DFT results

We ran r2SCAN on monoclinic Ca2C2H (space group C2/c, No. 15) and found that its real part of the dielectric constant at a wavelength of 633 nm is 1.8 and its imaginary part of the dielectric constant at a wavelength of 633 nm is 2.2. When orthorhombic Sc2Pd3Si5 (space group Ibam, No. 72) is calculated with r2SCAN, the real part of the dielectric constant at a wavelength of 633 nm is 1.5 and the imaginary part of the dielectric constant at a wavelength of 633 nm is 21. When orthorhombic La2Ag3Au4 (space group Fmmm, No. 69) is calculated with r2SCAN, the real part of the dielectric constant at a wavelength of 633 nm is -6.8 and the imaginary part of the dielectric constant at a wavelength of 633 nm is 13. We ran r2SCAN on trigonal Zr2Ni3CuAl2 (space group P3m1, No. 156) and found that its real part of the dielectric constant at a wavelength of 633 nm is 11 and its imaginary part of the dielectric constant at a wavelength of 633 nm is 16. We ran r2SCAN on tetragonal La2Ta2O5Se2 (space group I4/mmm, No. 139) and found that its real part of the dielectric constant at a wavelength of 633 nm is 2.6 and its imaginary part of the dielectric constant at a wavelength of 633 nm is 1.3. We ran r2SCAN on cubic La6Mg2N (space group Fm-3m, No. 225) and found that its real part of the dielectric constant at a wavelength of 633 nm is -9.5 and its imaginary part of the dielectric constant at a wavelength of 633 nm is 15. We ran r2SCAN on TiCu4Zn (space group Pmmm) and found that its real part of the dielectric constant at a wavelength of 633 nm is -9.3 and its imaginary part of the dielectric constant at a wavelength of 633 nm is 17. We ran r2SCAN on cubic TiCuZn2 (space group F-43m, No. 216) and found that its real part of the dielectric constant at a wavelength of 633 nm is 1.7 and its imaginary part of the dielectric constant at a wavelength of 633 nm is 13. When rhombohedral Mg8Au6Al (space group R-3, No. 148) is calculated with r2SCAN, the real part of the dielectric constant at a wavelength of 633 nm is -7.2 and the imaginary part of the dielectric constant at a wavelength of 633 nm is 22. We ran r2SCAN on In3Ga (space group P4/mmm) and found that its real part of the dielectric constant at a wavelength of 633 nm is -42 and its imaginary part of the dielectric constant at a wavelength of 633 nm is 18. We ran r2SCAN on tetragonal FeRh4Zn2Si (space group P4/mmm, No. 123) and found that its real part of the dielectric constant at a wavelength of 633 nm is 6.3 and its imaginary part of the dielectric constant at a wavelength of 633 nm is 24. We ran r2SCAN on orthorhombic LaRu2SiC (space group Cmcm, No. 63) and found that its real part of the dielectric constant at a wavelength of 633 nm is 2.4 and its imaginary part of the dielectric constant at a wavelength of 633 nm is 19.